Cd4 Hg1 S4 Se1 (Cm, #8), (010) surface, 4.2 Å thick film by HISS => calculated E$_{gap}$ 3.14 eV
Bi1 Pd7 Te2 (I4/mmm, #139) by DFT (r2SCAN) => E$_f$ -0.26 eV/atom